DFT results

ωB97X-D3(BJ) gives the oxidative addition RhH(CO)3(g) + CH3CH2I(g) → RhH(C2H5)I(CO)3(g) a carbon–iodine distance across the broken bond in the product of 3.43 Å, a C–I Mayer bond order in the product (broken bond) of 0.00, an interatomic distance R(Rh-C) of the newly created bond in the product of 2.13 Å, a BO_Mayer(Rh–C) of the new bond in the product of 0.80, an interatomic distance R(Rh-I) of the newly created bond in the product of 2.70 Å and a BO_Mayer(Rh–I) of the new bond in the product of 0.89.